Computed values

Formula	System	Functional	Remark	Result
a-HfO₂ slab with 6.7 surface OH per nm²	reaction O-H* + HfCl4 → O-HfCl3* + HCl at a full inhibitor layer of aniline (bound by aniline + OH* → C6H6N* + H2O; 4.2 per nm²), less one molecule per cell,, surface cell area 1.19 nm², p = 10 Pa	transition-state theory on rev-vdW-DF2//r2SCAN+rVV10	not checked against measurements; from a constrained structure, not a true saddle; one patch of a glass that a learned potential made; the top may be a constrained point on the way into the layer; with estimated vibrations	log10 of the site-normalised net rate (s⁻¹) at 150 °C, parallel reactions not considered 1.5; log10 of the site-normalised net rate (s⁻¹) at 250 °C, parallel reactions not considered 1.0; log10 of the site-normalised net rate (s⁻¹) at 350 °C, parallel reactions not considered 0.7
methylated amorphous SiO2 (a model of SiOCH), with 2.8 Si-CH3 and 1.4 OH per nm²	reaction OH* + PhPO3H2 → C6H6O3P* + H2O (PhPO3H2 = phenylphosphonic acid), 1.45 nm² cell, gas at 10 Pa	transition-state theory on ωB97M-V//r2SCAN+rVV10	r2SCAN+rVV10 missed its lab check on sticking probabilities; a higher saddle may lie on the way; one patch of a glass that a learned potential made; the slab may have a lower form	log10 of the site-normalised net rate (s⁻¹) at 150 °C, parallel reactions not considered 0.5; log10 of the site-normalised net rate (s⁻¹) at 250 °C, parallel reactions not considered 1.0; log10 of the site-normalised net rate (s⁻¹) at 350 °C, parallel reactions not considered 0.4; log10 of the site-normalised net rate (s⁻¹) at 450 °C, parallel reactions not considered 0.0
bare Ru(0001) surface	reaction [C4H7O2]* + Ru(tmm)(CO)3 → [C4H7O2]Ru(tmm)(CO)2* + CO (Ru(tmm)(CO)3 = tricarbonyl(trimethylenemethane)ruthenium) at a full inhibitor layer of butanoic acid (bound by nPrCOOH → C4H7O2* + ½ H2; 6.3 per nm²), less one molecule per cell,, surface cell area 1.57 nm², p = 10 Pa	transition-state theory on optB88-vdW//r2SCAN+rVV10	not checked against measurements; from a constrained structure, not a true saddle; the final products' energy is unknown; with estimated vibrations	log10 of the site-normalised net rate (s⁻¹) at 150 °C, parallel reactions not considered -57.8; log10 of the site-normalised net rate (s⁻¹) at 250 °C, parallel reactions not considered -47.0; log10 of the site-normalised net rate (s⁻¹) at 350 °C, parallel reactions not considered -39.6
bare TiN(100)	reaction [C8H18O3P]* + Mo(CO)6 → [C8H18O3P]Mo(CO)5* + CO at a full inhibitor layer of octylphosphonic acid (bound by OctPO3H2 → PC8H18O3* + ½ H2; 5.0 per nm²), less one molecule per cell,, 1.78 nm² cell, gas at 10 Pa	transition-state theory on r2SCAN+rVV10	not checked against measurements; from a constrained structure, not a true saddle; the final products' energy is unknown; with estimated vibrations	log10 of the site-normalised net rate (s⁻¹) at 150 °C, parallel reactions not considered -38.3; log10 of the site-normalised net rate (s⁻¹) at 250 °C, parallel reactions not considered -31.4; log10 of the site-normalised net rate (s⁻¹) at 350 °C, parallel reactions not considered -26.6